DFT results

Compound, Case, Functional, Remark, Transition level above valence band (0/-1) [eV], Transition level below conduction band (0/-1) [eV]
baddeleyite-type hafnium oxide, "Ir atom occupying a Hf lattice site, net spin moment: 1 μB for charge 0, 0 μB for charge -1", DFT (r2SCAN), this method missed its lab check, 2.01, 2.57